## Sr14Sn3As12 (R3), (10-11) surface, outermost layer Sr, subsurface As
r2SCAN+rVV10 results
average surface formation energy: 0.79 J/m2
average isotropic surface stress (positive = tensile): 0.4 N/m

## zinc-blende ZnSe, N_i diffusion, neutral, unpaired electrons: 1
r2SCAN meta-GGA results
remark: this method missed its lab check
migration energy Em for 3D transport: 1.25 eV